First-principles data

Ir5ZnAl3Si (C2/m)
functional: r2SCAN meta-GGA
magnetic moment per atom: 0.00 μB per atom

ZnGeMoO6 (P42nm)
functional: HSE06 hybrid DFT
cell volume per atom: 10.4 Å³ per atom

Sr3Ge2Te6 (10-14) (R-3c)
functional: r2SCAN meta-GGA
surface energy σ: 0.28 J m-2

SnV2I6 (0001) (P-3m1)
functional: r²SCAN+rVV10
VBM depth below vacuum: 5.33 eV

KY2Th6Al14Te2 (P-6m2)
functional: r2SCAN meta-GGA
γ (most stable face and termination): 0.43 J m-2
Φ (lowest-energy face, lowest-energy termination): 1.04 eV

potassium thorium phosphate (KTh2(PO4)3) (P213)
functional: r2SCAN meta-GGA
theoretical density: 3.99 g/cc
atomization energy per atom: 6.24 eV atom⁻¹
experiment: KTh2(PO4)3 (monoclinic, Cc): density 5.451 g/cm³ (X-ray diffraction)

Nb2N3 (Pnma)
functional: r2SCAN meta-GGA
rigidity modulus: 151 GPa
Young's modulus: 392 GPa

CaLaAlSiO6 (F-43m)
functional: r2SCAN meta-GGA
calculated bandgap energy: 4.87 eV

LiZn2Ta2F15 (R-3c)
functional: G0W0 from r²SCAN
offset of the lowest direct bandgap above the fundamental bandgap in one-shot GW before excitonic corrections: 0.01 eV

GaI (Cmcm)
functional: HSE06+D3
calculated minimum vertical gap between the valence and conduction bands: 1.74 eV
calculated electronic band gap Eg with SOC included: 1.65 eV
theoretical density: 5.55 g/cc
ΔE vs. competing phases: 45 meV atom⁻¹

CsAlTiO4 (Pna21)
functional: r²SCAN+rVV10
EST (electron): 1.08 eV
separation between the self-trapped electron level and the bottom of the conduction band: 2.36 eV
E_CBM − E_level for an electron self-trapped on titanium: 2.36 eV

Li2Sr4MgZn3Ga2N8 (101) (P1), slab: large
functional: the study of adsorption in HSE06 (starting from r²SCAN's structures)
remark: on one of two sides that nearly tie; at this coverage
DFT-HSE06 adsorption energy of atomic hydrogen: -0.72 eV

Ni3InBi (Pnma)
functional: HSE06 hybrid DFT
calculated bandgap energy: 0.00 eV

Ir2TiAl (P4/mmm)
functional: r2SCAN meta-GGA
theoretical density: 13.36 g/cc
ΔE vs. competing phases: 79 meV atom⁻¹
atomization energy per atom: 6.63 eV atom⁻¹
N(EF): 0.33 per eV per atom

PbY8Ta3O21 (P1)
functional: r²SCANh
calculated bandgap energy: 2.84 eV

BaAgPO4 (P21/c)
functional: r2SCAN meta-GGA
theoretical density: 5.37 g/cc
ΔE vs. competing phases: 21 meV atom⁻¹
atomization energy per atom: 5.21 eV atom⁻¹